Calculated properties

Calculations on Mo3Ta on amorphous SiO2 with r2SCAN with HSE06 band edges (remark: a learned potential made the glass; doubtful) yield an E_F − E_v at the interface of 5.266 eV.
Calculations on a Ta gate on SiO₂ with r2SCAN with HSE06 band edges (remark: a learned potential made the glass; doubtful) yield an E_F − E_v at the interface of 5.205 eV.
Calculations on amorphous Al0.7Nb0.3O1.8 on 4H-SiC with r2SCAN with hybrid band edges (remark: a learned potential made the glass) yield a valence-edge offset (barrier for holes) of 2.59 eV.
Calculations on amorphous Ta0.7Ga0.3O2.2 on 4H-SiC with r2SCAN with hybrid band edges (remark: a learned potential made the glass) yield a valence-edge offset (barrier for holes) of 2.376 eV.
With r2SCAN with HSE06 band edges, we obtain for largely disordered AlTl on amorphous ZrO2 with 4.5 O/nm² between them (remark: a learned potential made the glass; doubtful) an E_F − E_v at the interface of 4.215 eV.
Calculations on amorphous Ti0.6B0.4O1.31N0.33 on GaN with r2SCAN with hybrid band edges (remark: a learned potential made the glass) yield a valence-edge offset (barrier for holes) of 0.255 eV.
Calculations on a La₃Mo gate on ZrO₂ with r2SCAN with HSE06 band edges (remark: a learned potential made the glass; doubtful) yield an E_F − E_v at the interface of 4.394 eV.
Calculations on the BeMgO₂/GaN heterojunction with r2SCAN with hybrid band edges (remark: a learned potential made the glass) yield a valence-edge offset (barrier for holes) of 1.523 eV.
Calculations on a crystalline Hf₃AlN₄ gate on ZrO₂, interfacial oxygen 7 nm⁻² with r2SCAN with HSE06 band edges (remark: a learned potential made the glass; doubtful) yield an E_F − E_v at the interface of 4.019 eV.
With r2SCAN with HSE06 band edges, we obtain for a crystalline NbC gate on Al₂O₃, interfacial oxygen 2 nm⁻² (remark: a learned potential made the glass; doubtful) an E_F − E_v at the interface of 3.029 eV.
Calculations on a largely disordered Sc₃Ru gate on Al₂O₃ with r2SCAN with HSE06 band edges (remark: a learned potential made the glass; doubtful) yield an E_F − E_v at the interface of 5.02 eV.
With r2SCAN with HSE06 band edges, we obtain for crystalline Os3W on amorphous ZrO2 with 2 O/nm² between them (remark: a learned potential made the glass; doubtful) an E_F − E_v at the interface of 3.374 eV.